Computed values

formula	symmetry	system	method	remark	result
trigonal As$_{3}$Ga$_{8}$Sb$_{5}$	#156	+2.25% [11$\bar{2}$0]/[1$\bar{1}$00] shear strain	DFT-r2SCAN	-	energy relative to the unstrained cell 1.622 meV/atom; shear stress 0.862 GPa
orthorhombic Ga$_{3}$Ru$_{8}$SiV$_{4}$	#47	uniaxial strain ε = -3% along [010]	PET-OMat-S (machine-learned potential)	-	energy relative to the unstrained cell 10.46 meV/atom; uniaxial stress, positive in tension -8.442 GPa
trigonal SiSn	#156	ε$_{biax}$ = -2.25% in the (0001) plane	DFT-PBEsol	-	energy relative to the unstrained cell 13.01 meV/atom; mean in-plane stress, positive in tension -3.533 GPa
CeZnPO	R-3m	-0.75% biaxial strain in the (10-10) plane	MACE-MPA-0 (machine-learned potential)	-	energy relative to the unstrained cell 1.083 meV/atom; mean in-plane stress, positive in tension -1.310 GPa
monoclinic AsPb	#12	uniaxial strain ε = -4.5% along [001]	r2SCAN+rVV10	doubtful	energy relative to the unstrained cell 12.72 meV/atom
rhombohedral Co$_{4}$MnTe$_{6}$	#148	-3% biaxial strain parallel to (0001), zero out-of-plane strain	DFT-HSE06	not the ground state; doubtful	energy relative to the unstrained cell 19.66 meV/atom; mean in-plane stress, positive in tension -5.264 GPa
C12H16Cl2AuN4O2	P-1	-1.6% biaxial strain in the (001) plane	rVV10	-	energy relative to the unstrained cell 0.365 meV/atom; mean in-plane stress, positive in tension -0.386 GPa
rhombohedral CuGePS	#160	+1.5% [0001]/[1$\bar{1}$00] shear strain	DFT-r2SCAN	-	energy relative to the unstrained cell 0.573 meV/atom; shear stress 0.652 GPa; density of states within about 0.2 eV of the Fermi level 0.041 states/eV per atom
KSbF6	Fm-3m	+1.5% uniaxial strain along [001], other dimensions held	PET-MAD-S 1.6+D3(BJ) (machine-learned potential)	-	energy relative to the unstrained cell 0.811 meV/atom; uniaxial stress, positive in tension 0.721 GPa
hexagonal FHOSr	#186	+3% [1$\bar{1}$00]/[11$\bar{2}$0] shear strain	PET-OMat-S (machine-learned potential)	-	energy relative to the unstrained cell 0.777 meV/atom; shear stress 0.625 GPa
tetragonal AuInS$_{2}$	#84	ε$_{biax}$ = -0.5% in the (001) plane	CHGNet 0.3.0 (machine-learned potential)	-	energy relative to the unstrained cell 0.051 meV/atom; mean in-plane stress, positive in tension -0.050 GPa
trigonal Mn$_{4}$NbW	#164	ε$_{biax}$ = +1% in the (0001) plane	DFT-r2SCAN	-	energy relative to the unstrained cell 3.471 meV/atom; mean in-plane stress, positive in tension 4.592 GPa
tetragonal CdPb$_{4}$Te$_{5}$	#139	ε$_{biax}$ = -2% in the (001) plane	PET-OMAD-S (machine-learned potential)	-	energy relative to the unstrained cell 9.943 meV/atom; mean in-plane stress, positive in tension -2.599 GPa
tetragonal CaH$_{6}$IrNa	#129	ε$_{biax}$ = -0.8% in the (001) plane	CHGNet 0.3.0 (machine-learned potential)	-	energy relative to the unstrained cell 0.136 meV/atom; mean in-plane stress, positive in tension -0.243 GPa
trigonal Hf$_{7}$N$_{4}$Ta	#156	ε$_{biax}$ = -1.6% in the (0001) plane	PET-OMat-S (machine-learned potential)	-	energy relative to the unstrained cell 9.235 meV/atom; mean in-plane stress, positive in tension -6.206 GPa
In4Pd6SnPb	C2/m	-0.5% biaxial strain in the (100) plane	PET-OMat-S (machine-learned potential)	-	energy relative to the unstrained cell 0.316 meV/atom; mean in-plane stress, positive in tension -0.534 GPa
orthorhombic Co$_{2}$NiPd$_{6}$	#69	ε$_{biax}$ = +0.75% in the (001) plane	EAM (force field)	-	energy relative to the unstrained cell 0.772 meV/atom; mean in-plane stress, positive in tension 1.171 GPa
trigonal MoTa$_{2}$W$_{9}$	#164	ε$_{biax}$ = +1.6% in the (11$\bar{2}$0) plane	PET-OMAD-S (machine-learned potential)	-	energy relative to the unstrained cell 10.25 meV/atom; mean in-plane stress, positive in tension 6.272 GPa
rhombohedral Ge$_{2}$H$_{2}$S$_{3}$	#148	ε$_{biax}$ = -0.75% in the (0001) plane	r2SCAN+D3(BJ)	-	energy relative to the unstrained cell 0.217 meV/atom; mean in-plane stress, positive in tension -0.135 GPa
Co7Al	Fm-3m	-0.8% biaxial strain in the (001) plane	EAM (force field)	-	energy relative to the unstrained cell 0.581 meV/atom; mean in-plane stress, positive in tension -1.023 GPa
monoclinic Ag$_{2}$Au$_{4}$Cd$_{3}$	#12	ε$_{biax}$ = -2.4% in the (010) plane	MACE-MPA-0 (machine-learned potential)	-	energy relative to the unstrained cell 6.375 meV/atom; mean in-plane stress, positive in tension -1.932 GPa
trigonal GeSn$_{11}$	#157	+4.5% [0001]/[1$\bar{1}$00] shear strain	PET-OMat-S (machine-learned potential)	-	energy relative to the unstrained cell 4.266 meV/atom; shear stress 0.864 GPa
SeSnTe	-	nanosheet, isotropic in-plane strain of +2%	rev-vdW-DF2	-	energy relative to the unstrained cell 6.267 meV/atom; mean in-plane stress, positive in tension 2.046 N/m
AgGaS2	P3m1	+1.5% uniaxial strain along [11-20]	DFT (LDA)	-	energy relative to the unstrained cell 0.950 meV/atom; uniaxial stress, positive in tension 1.104 GPa